DFT results

crystal	space group	system	theory	remark	computed band gap Eg [eV]	observed
Na2HgSnS2Te2	Fmm2	under uniaxial strain of +1.5% in the [001] direction, other dimensions fixed	r2SCAN	-	0.20	-
AuLi2	Immm	-	r2SCAN	-	0.00	-
Hf2Ir2Co2InPb	P-4m2	-	r2SCAN	-	0.00	-
ZrMoSn2S8	C2/m	-2.4% [100] uniaxial strain	PBEsol+DMFT	-	0.00	-
Cr3Pt	Pm-3m	-	WC	-	0.00	-
Y2SSe2	R3m	-	vdW-DF2	-	2.20	-
Na2HgGeS4	I-42m	-	GW (G0W0 from HSE06)	-	3.01	-
CaFeRhP2	F222	ordered variant in I-4m2	MS2	-	0.00	-
ordered Ba3Mg0.5Hg0.5	I4/mmm	-	HSE06	-	0.00	-
Ba2SnTiO6	P4/mmm	starting from the P4/mmm structure	LDA	-	2.69	-
Ge7Si	P-43m	-	HSE06	-	0.86	-
Ti3Te2Se	R32	-	HSE06	-	0.00	-
Pb5SSeTe3	R3m	-	SCAN	-	0.70	-
TaNbW2Co8	P3m1	-1.5% [1-100] uniaxial strain	MS1	-	0.00	-
AlInSi2S6	P312	-	r2SCAN+D3(BJ)	-	2.04	-
TiSn3TeS7	Pm	on the lattice of ZrSn3TeS7	HSE06+D3(BJ)	-	0.00	-
Rb2FeF5	P4/mmm	+3% [001] uniaxial strain	HSE06	doubtful: two programs disagree under PBEsol	4.69	-
Sr2AlNbO6	C2/m	-	HSE06	-	4.59	-
Ge7C3	Cm	-	r2SCAN	-	0.00	-
Zr4Ti2WBi	Amm2	-	HSE06	-	0.00	-
Si2C3	C2/m	under uniaxial strain of +2% in the [100] direction, other dimensions fixed	B1WC	-	2.02	-
Hf2Ga3	Cmcm	-	LDA	-	0.00	-
SnO2	P-3m1	-	PBEsol+D3(BJ)	-	1.93	SnO2 (phase not stated): band gap = 3.6 eV (macroscopic bulk)
ordered Hf0.625Zr0.375N	P2/m	(001) in-plane biaxial strain of -2.25%, no out-of-plane cell relaxation	r2SCAN	-	0.00	-